{"compound": "zircon-type ScPO4", "space_group": "I41/amd", "system": "uniaxially strained by -1.5% along [110]", "method": "DFT-PBE", "remark": "doubtful", "mean electron mass [m_e]": 2.33}
{"compound": "ordered Ge0.25Si0.75O2", "space_group": "C2", "system": "(001) in-plane biaxial strain of +2%, no out-of-plane cell relaxation", "method": "LAK", "mean electron mass [m_e]": 0.54}
{"compound": "B6N5P", "space_group": "Cm", "system": "+2.4% biaxial strain in the (001) plane", "method": "GFN1-xTB (tight binding)", "remark": "doubtful", "mean electron mass [m_e]": 1.98}
{"compound": "hexagonal CdS", "method": "TPSS", "mean electron mass [m_e]": 0.14, "measured": "electron mass = 0.21 m_e (wurtzite, 300 K)"}
{"compound": "ordered Cd0.75Mg0.25Se0.75Te0.25", "space_group": "P3m1", "system": "uniaxially strained by +0.5% along [11-20]", "method": "DFT-PBEsol", "mean electron mass [m_e]": 0.08}
{"compound": "HfSn5N8 (hafnium tin nitride)", "space_group": "F-43m", "method": "DFT-PBE", "mean electron mass [m_e]": 0.13}
{"compound": "YScTa2O8 (yttrium scandium tantalum oxide)", "space_group": "P2", "system": "(001) biaxial strain, ε = +0.8%", "method": "AM05", "remark": "doubtful", "mean electron mass [m_e]": 1.84}
{"compound": "6H-SiC", "space_group": "P63mc", "system": "(11-20) biaxial strain, ε = +2.4%", "method": "r²SCAN+D4", "mean electron mass [m_e]": 0.49, "measured": "unstrained SiC (6H, P63mc): electron mass = 0.61 m_e"}
{"compound": "ZrSnS2Se2", "space_group": "P3m1", "method": "LDA (VWN)", "mean electron mass [m_e]": 0.39}
{"compound": "GeC", "space_group": "F-43m", "system": "on the lattice of SiC", "method": "SCAN", "mean electron mass [m_e]": 0.30}
{"compound": "monoclinic RbTaO3", "space_group": "C2/m", "system": "uniaxial ε_[010] = +3.6%, ε⊥ = 0", "method": "DFT-PBEsol", "remark": "doubtful", "mean electron mass [m_e]": 2.70}
{"compound": "Y2HfTiO7", "space_group": "Cm", "system": "at 10 GPa", "method": "DFT (r2SCAN)", "remark": "doubtful", "mean electron mass [m_e]": 3.00}